Simulation summary

Crystal & Space group & System & Theory & Remark & Result \\
\hline
hydroxylated monoclinic HfO2(-111), with 2.3 terminal OH and 2.3 bridging OH per nm² & - & N atom (bonded to 2 C and Hf; accepting an H bond from O; one of 2 alike) of intact adsorbed HfCp(NMe2)3, coverage 0.76 per nm² & r²SCAN ΔSCF on r²SCAN+rVV10 geometries & its lab check passed, but had no case like this & binding energy E_b of the nitrogen 1s level with respect to the vacuum level of the surface without adsorbates (calibrated to one measured line) 403.13 eV \\
Pt3Sb & I4/mmm & r2SCAN structure & PBEsol + Boltzmann transport with a constant mean free path & not checked against measurements & orbital contribution to the transverse MR ratio (3-axis avg., B·λ = 100 T·nm) 1.2 %; orbital contribution to the transverse MR ratio (3-axis avg., B·λ = 1000 T·nm) 53 %; longitudinal orbital magnetoresistance Δρ/ρ at Bℓ = 100 T nm, averaged over three axes 0.27 %; longitudinal orbital magnetoresistance Δρ/ρ at Bℓ = 1000 T nm, averaged over three axes 7.5 % \\
H atom transfer from adsorbed HN(CH₃)₂ to the Si-terminated C54-TiSi₂(111) surface, leaving N(CH₃)₂* & - & - & rev-vdW-DF2 & - & stretched N-H bond length in the TS geometry (bond breaking) 1.52 angstrom; magnitude of the imaginary vibrational wavenumber at the saddle point, slab kept rigid 1240 cm^-1; net adsorbate charge at the transition state from Bader analysis -0.60 e; ΔZPE‡ (forward) -0.23 eV \\
added hydrogen atom in amorphous Ti₆₀Ni₄₀ & - & 1.85, 1.87, 1.89 and 1.89 Å from four nearby titanium atoms, at one cell's lowest-energy site & DFT (r2SCAN) & a learned potential made the glass & atoms-in-molecules (AIM) net charge on the H atom -0.86 e; approximate partial molar volume of hydrogen (per atom) 1.6 Å^3; change in the cell's magnetic moment on adding H -0.92 μB; maximum host-atom displacement (Ti atom) 0.09 angstrom \\
indium zinc oxide (amorphous, 2 In per 1 Zn) & - & In atom (bonded to 5 O; 2.58 Å from the defect) at an O vacancy (charge +2; the missing O was bonded to 4 In; nearest metals In at 2.0 Å, In at 2.1 Å, In at 2.3 Å, In at 2.6 Å and In at 3.4 Å) & LAK on r²SCAN geometries & such values missed their lab check, which had only other elements; a learned potential made the glass; the sign means little, as η is near 1 & ¹¹⁵In nuclear quadrupole coupling constant (C_Q) -162 MHz \\
cleavage of the Ge–S bond by HCl in water for the GeH₂(OH)-SGeH₃ cluster model of GeS₂ & - & adduct-free direct pathway, 1 M etchant as a preformed complex, 3 added explicit waters & ωB97M-V/SMD//B3LYP-D4 & this method missed its lab check & activation free energy at 25 °C (largest rise from the reactants or any earlier minimum) 61.3 kJ mol⁻¹; base-10 logarithm of the per-bond Eyring rate in s⁻¹ at 25 °C and a pre-associated etchant concentration of 1 mol L⁻¹ 2.1 \\
α-GeTe & R3m & interstitial As, in the growth that favours it most, with chemical potentials relative to the elements of -0.05 eV for As & r²SCAN+rVV10 with HSE06 band edges & a lower state may be missing; the defect may not keep this charge in a larger cell; not checked against measurements & formation energy E_f of the defect with charge +2 for a Fermi level at the top of the valence band 2.46 eV; formation energy E_f of the defect with charge -2 for a Fermi level at the top of the valence band 3.43 eV; formation energy E_f of the defect with charge -3 for a Fermi level at the top of the valence band 4.40 eV; formation energy E_f of the defect with charge -4 for a Fermi level at the top of the valence band 5.24 eV; formation energy E_f of the defect with charge -5 for a Fermi level at the top of the valence band 6.19 eV \\
CH₃N(ads) → CH₃(ads) + N(ads) on Al-terminated RuAl(100) & - & - & r²SCAN+rVV10//rev-vdW-DF2 & not checked against measurements & reaction energy for separately adsorbed reactants and products -0.21 eV \\
gaseous GeMeF & - & name: fluoro(methyl)germanium & r²SCAN-D4//ωB97X-D3(BJ) & not checked against measurements & VIE 9.14 eV; IP_ad 8.88 eV; EA_vert 0.65 eV; adiabatic electron affinity (AEA) 0.77 eV; vertical detachment energy (VDE) of the anion 0.87 eV \\
gas-phase ion-pair formation e⁻ + B(NMe2)2 → B(NMe2)⁺ + NMe2⁻ + e⁻ & - & - & CCSD(T)//ωB97X-D3(BJ) & not checked against measurements & thermodynamic threshold energy at 0 K 11.13 eV \\
(3-aminopropyl)triethoxysilane adsorbed on amorphous Al2O3 with 7.2 OH per nm² & - & 0.45 intact molecules per nm² & r²SCAN+rVV10 & one small patch, and a learned potential made the glass; the surface is metastable, as it has a lower form & deformation energy of the surface 0.62 eV; adsorbate distortion energy 0.17 eV; ΔE_int of the deformed adsorbate and slab -3.13 eV; nonlocal vdW term of the adsorption energy -0.71 eV \\
the reaction Al(CH3CH(CH2)CH3)2(iPr-amd)* → Al(CH3CH(CH2)CH3)2* + iPr-amd* on Al-terminated θ-CuAl2(001) & - & iPr-amd: N,N'-diisopropylacetamidinate & harmonic transition-state theory on RPBE//rev-vdW-DF2 & the reactant is unbound in this method, so this means little & log10 of the rate constant of the forward reaction in s⁻¹ at 200 °C -0.8; log10 of the rate constant of the forward reaction in s⁻¹ at 300 °C 1.2; log10 of the rate constant of the forward reaction in s⁻¹ at 400 °C 2.6 \\
L12 Al3Sc & Pm-3m & - & RPBE & not checked against measurements & ρ₀λ product (constant mean free path approximation) 13.4 ×10⁻¹⁶ Ω m² \\
H transfer from adsorbed cyclo[CH₂CH₂CH₂CHCHCH] to the Ru(10-15) surface to form adsorbed chd & - & chd: 1,3-cyclohexadiene & harmonic transition-state theory on r²SCAN+rVV10//rev-vdW-DF2 & the same calculation in rev-vdW-DF2 missed its lab check on barriers & log10 of the rate constant of the forward reaction in s⁻¹ at 200 °C 12.6; log10 of the rate constant of the forward reaction in s⁻¹ at 300 °C 12.7; log10 of the rate constant of the forward reaction in s⁻¹ at 400 °C 12.8; log₁₀(k_−1/s⁻¹), reverse step, per site with θ = 1 for each reacting adsorbate, T = 300 °C 6.5 \\
IGZO (InGaZnO₄) & P2/m, No. 10 & substitutional W impurity at the In site, with an ordered cation distribution, In sublattice site surrounded by 6 O at 2.19 Å on average, net spin moment 1 μB when the charge is +2 and 2 μB when it is +1 & DFT (r2SCAN) & one charge would lose its carrier to a band; such values missed their lab check & ΔE_rel at q = +2, initial geometry q = +1 0.81 eV; HR factor, q = +2, starting at the q = +1 geometry 17; effective harmonic phonon energy of the q = +2 potential energy curve in the +2/+1 configuration coordinate diagram 42 meV; effective harmonic phonon energy of the q = +1 potential energy curve in the +2/+1 configuration coordinate diagram 40 meV; emission FWHM at 0 K for hole capture in charge state +1 0.47 eV \\
gas-phase reaction Co(iPr-amd)2 → Co(CH3CH(CH3)NC(CH3)NCHCH3)(iPr-amd) + CH3 & - & iPr-amd: N,N'-diisopropylacetamidinate & optB88-vdW//PBE0-D3(BJ) & not checked against measurements; a ground state's spin is unsure & enthalpy change for the reaction at 298 K 229.9 kJ mol⁻¹ \\
silicon carbide (SiC) & P6₃mc, No. 186 & 4H polytype, pure shear stress on the (10-11) plane in the [-12-10] direction & DFT (PBEsol) & - & Cauchy shear stress τ under 21% shear deformation 31.4 GPa; Cauchy shear stress τ under 24.5% shear deformation 33.3 GPa; Cauchy shear stress τ under 28% shear deformation 34.1 GPa; Cauchy shear stress τ under 31.5% shear deformation 33.7 GPa; Cauchy shear stress τ under 35% shear deformation 31.6 GPa \\
disilicon dinitride oxide (Si₂N₂O) & Cmc2₁, No. 36 & substitutional Al impurity at the Si site, charge state -1, C1 symmetry & DFT (r2SCAN) & - & aluminum–oxygen bond distance in the defect center 1.717 angstrom; total spin moment m_spin 0 μ_B \\
HfO₂:Ta,N (antipolar Pbca, Ta = 12.5% of cations, N = 6.25% of anions) & - & cell and ions relaxed to zero stress, single Hf₂₈Ta₄O₆₀N₄ SQS cell & r²SCAN+rVV10 & - & CN_eff(Ta) 6.8; mean Ta bond length 2.075 angstrom; CN_eff(Hf) 6.8; mean Hf bond length 2.135 angstrom; CN_eff(N) 3.8; mean N bond length 2.100 angstrom \\
clean Cu₂O(111) surface & - & ordered monolayer of the alcohol C8H18O (R-OH → RO* + H*, R = octyl, H* on a surface anion) & BEEF-vdW on rev-vdW-DF2 geometries & this kind of calculation missed its lab check; a non-stoichiometric surface may be more stable; at one density or more, not every molecule is bonded to the surface; at one density or more, protons moved, so the layer isn't quite the equation's product; at one density or more, includes a rearrangement of the surface & surface density that minimises the energy per molecule, of the two values 3.23 and 4.84 3.23 molecules/nm² \\
interstitial Cu in organosilicate glass (SiCOH) where methyl groups number one-third of the Si atoms & - & charge q = -1, E_F − E_VBM = E_g/2, mean of the per-cell minimum-energy sites & HSE06 on r²SCAN geometries & not checked against measurements; the glass is a bond-switching model & dissolution energy with respect to a free Cu atom 1.32 eV \\
amorphous oxide with a metal composition of In:Ga:Zn = 2:2:1 & - & metal atom (of those within 4 Å) whose 1s level changes most at interstitial H (charge +1) & r²SCAN ΔSCF & not checked against measurements; a learned potential made the glass; without the cell's charged background, about 0.2 eV higher per unit of positive charge; some sites include a lasting rearrangement of the glass & ΔE_B(Ga 2p) relative to the Ga average in the defect-free film (mean of 11 sites where the atom is Ga) 0.38 eV; Ga 2p binding energy minus its mean value in the defect-free film (minimum over 11 Ga sites) -0.11 eV; ΔBE(Ga 2p) relative to the Ga mean in the defect-free film (max of 11 Ga sites) 0.94 eV; mean Ga 2p core-level binding-energy shift over the 8 sites bonded to 4 O (relative to the Ga mean in the defect-free film) 0.37 eV; mean Ga 2p core-level binding-energy shift over the 3 sites bonded to 5 O (relative to the Ga mean in the defect-free film) 0.41 eV; ΔE_B(In 3d) relative to the In average in the defect-free film (mean of 11 sites where the atom is In) 0.25 eV \\
alpha-gallium nitride & - & F-Sn pair (Fᵢ–Sn_Ga), charge 0, atom: Sn with 1 F at 2.04 Å and 4 N at 2.06 to 2.10 Å, part of the defect & r²SCAN ΔSCF & such values missed their lab check, which had only other elements & Sn 3d XPS chemical shift vs. Sn on the Ga site (q = +1) -0.61 eV; initial-state contribution to the Sn 3d core-level shift relative to substitutional Sn on the Ga site in charge state +1 -0.66 eV; final-state component of the Sn 3d CLS (vs. Sn_Ga with q = +1) 0.05 eV \\
gas-phase reaction cyclo[CH(SiH3)CHCHCHCH] → CpH + SiH2 & - & - & ωB97M-V//PBE0-D3(BJ) & this method missed its lab check on main-group barriers & ΔH‡_298 (single step) 290.7 kJ mol⁻¹ \\
indium zinc oxide (amorphous, 1 In per 3 Zn) & - & O atom (bonded to 2 In and 2 Zn; 3.36 Å from the defect) at an O vacancy (charge +2; the missing O was bonded to 2 In and 2 Zn; nearest metals In at 1.6 Å, Zn at 2.8 Å, In at 2.8 Å, Zn at 3.2 Å and Zn at 3.2 Å) & DFT (r2SCAN) & such values missed their lab check; a learned potential made the glass; includes a lasting rearrangement of the glass & C_Q (e²qQ/h) of ¹⁷O -2.40 MHz; asymmetry parameter η of the electric field gradient tensor 0.59 \\
dititanium nitride (Ti₂N) & P4₂/mnm, No. 136 & vacancy-mediated migration of Au, Ti sublattice, paired with V_Ti, rich limits at the elemental references or the onset of spontaneous vacancy formation, other compounds not considered & PBEsol on r²SCAN geometries & the same calculation in r2SCAN missed its lab check; diffusion in real samples may be far faster & Ti-rich activation energy for diffusion via equilibrium vacancies 4.99 eV; N-rich activation energy for diffusion via equilibrium vacancies 2.78 eV \\
reaction Rh(C2H4)2(Cp)* → Rh(cyclo[CCHCHCHCH])(C2H4)2* + H* on Rh(111) precovered with 1.3 (Cp) per nm² & - & slab area 1.57 × 10⁻¹⁴ cm² per cell & rev-vdW-DF2 & - & stretched C-H bond length in the TS geometry (bond breaking) 1.54 angstrom; magnitude of the imaginary vibrational wavenumber at the saddle point, slab kept rigid 711 cm^-1; net adsorbate charge at the transition state from Bader analysis -0.08 e; ΔZPE‡ (forward) -0.11 eV \\
fcc Ir(111) / one sheet of graphene / fcc Ir(111) junction & - & listed from the bottom up, matched at 13:16:13 surface cells, strained by up to 0.2%, each crystal's close-packed rows turned from the last one's by 14° then 14°, the two leads aligned, taking the sheet's zigzag rows & r²SCAN + Landauer transport & this method missed its lab check on sharp joins of pure metals; an idealized interface; a layer is distorted or partly rebuilt; a lower structure may exist & resistance-area product 2.28 fΩ m²; mean electron reflectivity 81.2 %; ballistic Landauer conductance per unit area 0.3557 ×10¹⁵ S/m² \\
gaseous MoO2Et & - & name: ethyldioxomolybdenum & binary-encounter-Bethe (BEB) theory on Hartree-Fock orbitals with an ωB97M-V threshold & not checked against measurements; Hartree-Fock's electronic state may differ from DFT's & peak electron-impact TICS 11.8 Å²; energy of the electron-impact ionisation cross-section maximum 86 eV \\
β-silicon nitride & P6₃/m, No. 176 & substitutional Os impurity at the Si site, total spin moment of 1 μB in the -5 charge state and 0 μB in the -6 charge state & DD-r²SCAN & an unsure charge correction & configuration coordinate displacement ΔQ for the -5/-6 transition 1.21 amu^½ Å; largest atomic displacement between the -5 and -6 charge states 0.09 angstrom \\
dissociation of CCl₃Br into CCl₃ and Br in the gas phase & - & - & CCSD(T)//ωB97X-D3(BJ) & not checked against measurements & dissociation energy at 0 K 2.26 eV \\
Ti-doped tetragonal ZrO₂ (P42/nmc) with 37.5% of the cation sites substituted & - & cell and ions relaxed to zero stress, single Zr₂₀Ti₁₂O₆₄ SQS cell & DFT (r2SCAN) & not checked against measurements; the tetragonal cell is distorted, and is tetragonal only on average & mean electronic dielectric constant 5.52 \\